Computed values

gas-phase oxidative addition CuCp + Si2H6 → Cu(SiH3)2Cp / transition-state theory with Eckart tunneling on ωB97M-V//ωB97X-D3(BJ) (remark: this method missed its lab check on rates; in ωB97M-V at 300 °C it's limited by collisions, so only an upper bound; overstated, as the saddle lies below the reactants; may be far slower at low pressure) / log10 of the fraction of collisions leading to reaction at 100 °C (high-pressure limit): 0.0 / log10 of the fraction of collisions leading to reaction at 200 °C (high-pressure limit): 0.0 / log10 of the fraction of collisions leading to reaction at 300 °C (high-pressure limit): 0.0 / log10 of the fraction of collisions leading to reaction at 400 °C (high-pressure limit): 0.0
clean molybdenum (110) surface, reaction [C4H9O3P]H* + MoOCl4 → [C4H9O3P]MoOCl3* + HCl at a full inhibitor layer of butylphosphonic acid (bound by BuPO3H2 → PC4H10O3* + ½ H2; 5.9 per nm²), 1.54 nm² periodic slab, gas held at 10 Pa / transition-state theory on r²SCAN+rVV10 (remark: not checked against measurements; each molecule is taken to wait as the bound ion; from a constrained structure, not a true saddle; its electronic state is in doubt; with estimated vibrations) / log10 of the reaction probability at 400 °C: -28.7
the gas-phase reaction MoOF4 + cyclo[CH2SiH2CH2SiH2] → MoO(CH2SiH2CH2SiH2F)F3, second reactant: a molecular model of a carbosilane ring of two Si; surface modeled: a low-k organosilicate / transition-state theory with Eckart tunneling on ωB97M-V//ωB97X-D3(BJ) (ωB97X-V for some structures) (remark: not checked against measurements) / log10 of the fraction of collisions leading to reaction at 100 °C (high-pressure limit): -17.3 / log10 of the fraction of collisions leading to reaction at 200 °C (high-pressure limit): -14.7 / log10 of the fraction of collisions leading to reaction at 300 °C (high-pressure limit): -13.0 / log10 of the fraction of collisions leading to reaction at 400 °C (high-pressure limit): -11.8
the gas-phase oxidative addition Ir(CH2CHCH2)(CO)2 + NH3 → IrH(CH2CHCH2)(NH2)(CO)2 / transition-state theory with Eckart tunneling on ωB97M-V//ωB97X-D3(BJ) (remark: this method missed its lab check on rates; may be far slower at low pressure) / log10 of the fraction of collisions leading to reaction at 100 °C (high-pressure limit): -23.6 / log10 of the fraction of collisions leading to reaction at 200 °C (high-pressure limit): -19.6 / log10 of the fraction of collisions leading to reaction at 300 °C (high-pressure limit): -16.9 / log10 of the fraction of collisions leading to reaction at 400 °C (high-pressure limit): -15.0
amorphous SiO2 with 4.1 OH/nm², reaction Ru(PhEt)(Et-chd) → Ru(PhEt)* + Et-chd (Ru(PhEt)(Et-chd) = (1-ethyl-1,4-cyclohexadiene)(ethylbenzene)ruthenium) at a full inhibitor layer of (dimethylamino)trimethylsilane (bound by SiMe3(NMe2) + H* → SiC3H9* + C2H7N; 2.8 per nm²), 1.45 nm² periodic slab, gas held at 10 Pa / transition-state theory on r²SCAN+rVV10 (remark: not checked against measurements; a higher saddle may lie on the way; from a constrained structure, not a true saddle; one patch of a glass that a learned potential made; the constraint may raise the top; the slab has a lower form; the top is only rough; with estimated vibrations) / log10 of the reaction probability at 250 °C: -39.5
gas-phase proton-transfer reaction Rh(CH2CHCH2)(CO)2 + HCOOH → Rh(HCOO)(CO)2 + CH3CHCH2 / transition-state theory with Eckart tunneling on ωB97M-V//ωB97X-D3(BJ) (remark: this method missed its lab check on rates; part of the path wasn't followed, so the barrier may be higher) / log10 of the fraction of collisions leading to reaction at 100 °C (high-pressure limit): -14.9 / log10 of the fraction of collisions leading to reaction at 200 °C (high-pressure limit): -13.1 / log10 of the fraction of collisions leading to reaction at 300 °C (high-pressure limit): -11.8 / log10 of the fraction of collisions leading to reaction at 400 °C (high-pressure limit): -10.9
vapor-phase conversion of SiBr4 and SiH3 into SiBr3 and SiH3Br by an abstraction mechanism / transition-state theory with Eckart tunneling on ωB97M-V//ωB97X-D3(BJ) / log10 of the fraction of collisions leading to reaction at 100 °C (high-pressure limit): -8.7 / log10 of the fraction of collisions leading to reaction at 200 °C (high-pressure limit): -7.7 / log10 of the fraction of collisions leading to reaction at 300 °C (high-pressure limit): -7.1 / log10 of the fraction of collisions leading to reaction at 400 °C (high-pressure limit): -6.6
clean ruthenium (0001) surface, reaction [C2H5O]* + MoCl5 → Cl* + [C2H5O]MoCl4 at a full inhibitor layer of ethanol (bound by EtOH → C2H5O* + ½ H2; 5.7 per nm²), 1.57 nm² periodic slab, gas held at 10 Pa / transition-state theory on r²SCAN+rVV10 (remark: not checked against measurements; a lower path may exist; from a constrained structure, not a true saddle; the products lie above the transition state; the top may be a constrained point on the way into the layer; with estimated vibrations) / log10 of the reaction probability at 400 °C: 0.0
gas-phase abstraction Ir(MeCp)(chd) + H → Ir(cyclo[CH2CHCHCHCHCH])(MeCp) + H2, chd: 1,3-cyclohexadiene / transition-state theory with Eckart tunneling on ωB97M-V//ωB97X-D3(BJ) (remark: not checked against measurements) / log10 of the fraction of collisions leading to reaction at 100 °C (high-pressure limit): -4.7 / log10 of the fraction of collisions leading to reaction at 200 °C (high-pressure limit): -4.3 / log10 of the fraction of collisions leading to reaction at 300 °C (high-pressure limit): -3.9 / log10 of the fraction of collisions leading to reaction at 400 °C (high-pressure limit): -3.7
gas-phase ligand exchange RhCp(CO)2 + Al(CH3)3 → Rh(CH3)(CO)2 + Al(CH3)2Cp / transition-state theory with Eckart tunneling on ωB97M-V//ωB97X-D3(BJ) (remark: not checked against measurements; in ωB97M-V at 300 °C it's limited by the products' separation, so only an upper bound; part of the path wasn't followed, so the barrier may be higher) / log10 of the fraction of collisions leading to reaction at 100 °C (high-pressure limit): -19.9 / log10 of the fraction of collisions leading to reaction at 200 °C (high-pressure limit): -15.5 / log10 of the fraction of collisions leading to reaction at 300 °C (high-pressure limit): -12.7 / log10 of the fraction of collisions leading to reaction at 400 °C (high-pressure limit): -11.2
gas-phase reaction Si(CH3)3(OCH3) + cyclo[NHSiH2NHSiH2] → Si(CH3)3(cyclo[NSiH2NHSiH2]) + CH3OH, second reactant: a molecular model of a silazane ring of two Si; surface modeled: silicon nitride / transition-state theory with Eckart tunneling on ωB97M-V//ωB97X-D3(BJ) (remark: not checked against measurements; a structure keeps a stray imaginary mode) / log10 of the fraction of collisions leading to reaction at 100 °C (high-pressure limit): -26.9 / log10 of the fraction of collisions leading to reaction at 200 °C (high-pressure limit): -22.6 / log10 of the fraction of collisions leading to reaction at 300 °C (high-pressure limit): -19.8 / log10 of the fraction of collisions leading to reaction at 400 °C (high-pressure limit): -17.8
the gas-phase ligand exchange SiH3N(CH3)2 + AlCl3 → SiH2ClN(CH3)2 + AlHCl2 / transition-state theory with Eckart tunneling on ωB97M-V//ωB97X-D3(BJ) (remark: not checked against measurements; the pair may be trapped as a complex) / log10 of the fraction of collisions leading to reaction at 100 °C (high-pressure limit): -9.1 / log10 of the fraction of collisions leading to reaction at 200 °C (high-pressure limit): -8.5 / log10 of the fraction of collisions leading to reaction at 300 °C (high-pressure limit): -8.0 / log10 of the fraction of collisions leading to reaction at 400 °C (high-pressure limit): -7.7
pristine TiN(100), reaction [C4H9S]* + Ru(dmbd)(CO)3 → [C4H9S]Ru(dmbd)(CO)2* + CO (Ru(dmbd)(CO)3 = tricarbonyl(2,3-dimethylbutadiene)ruthenium) at a full inhibitor layer of butanethiol (bound by BuSH → C4H9S* + ½ H2; 5.6 per nm²), 1.78 nm² periodic slab, gas held at 10 Pa / transition-state theory on r²SCAN+rVV10 (remark: not checked against measurements; from a constrained structure, not a true saddle; the reference layer relaxed to a lower form; with estimated vibrations) / log10 of the reaction probability at 250 °C: -52.7
monoclinic ZrO2(-111), hydroxylated (4.5 bridging OH per nm²), reaction O-H* + Zr(NMe2)4 → O-Zr(NMe2)3* + HNMe2 (Zr(NMe2)4 = tetrakis(dimethylamido)zirconium) at a full inhibitor layer of (dimethylamino)trimethylsilane (bound by SiMe3(NMe2) + H* → SiC3H9* + C2H7N; 3.0 per nm²), 1.33 nm² periodic slab, gas held at 10 Pa / transition-state theory on r²SCAN+rVV10 (remark: not checked against measurements; a higher saddle may lie on the way; no saddle was found; the products lie above the transition state; with estimated vibrations) / log10 of the reaction probability at 250 °C: -39.1
the gas-phase abstraction WH2Cp2 + NH2 → WHCp2 + NH3 / transition-state theory with Eckart tunneling on ωB97M-V//ωB97X-D3(BJ) (remark: not checked against measurements; overstated, as the saddle lies below the reactants; strong spin-orbit coupling is left out) / log10 of the fraction of collisions leading to reaction at 100 °C (high-pressure limit): -2.6 / log10 of the fraction of collisions leading to reaction at 200 °C (high-pressure limit): -2.7 / log10 of the fraction of collisions leading to reaction at 300 °C (high-pressure limit): -2.7 / log10 of the fraction of collisions leading to reaction at 400 °C (high-pressure limit): -2.8
bare W(110), reaction Mo(MeCp)(CO)2(NO) → O* + C8H7MoNO2* (Mo(MeCp)(CO)2(NO) = dicarbonyl(methylcyclopentadienyl)(nitrosyl)molybdenum), 1.13 nm² cell, gas at 10 Pa / transition-state theory on r²SCAN+rVV10 (remark: this method missed its lab check on sticking probabilities; an upper limit; no saddle was found) / log10 of the reaction probability at 250 °C: 0.0